Simulation summary

HSE06-D3(BJ)//r²SCAN+rVV10 run on amorphous SiO2 surface bearing 4.1 OH per square nanometer, etch step (*O)SiF3 + NH3(g) → *OH + SiF3(NH2)(g) (NH3 breaking the last Si-O back bond; once the site has reacted with 2 HF), initial d(Si-F) = 1.56, 1.57, 1.57 Å and d(Si-O) = 1.60 Å at the reacting Si, 1.60 Å bond broken, cell area 1.45 nm² (remark: not checked against measurements; one patch of a glass that a learned potential made; one site of one small amorphous model; the surface is metastable, as it has a lower form) finished: initial-state adsorption energy Ead (negative for binding) = -0.92 eV, reaction energy from separated reactants to separated products = 0.52 eV, reaction energy from separated reactants to adsorbed products = -0.02 eV, desorption energy E_des of the volatile product = 0.55 eV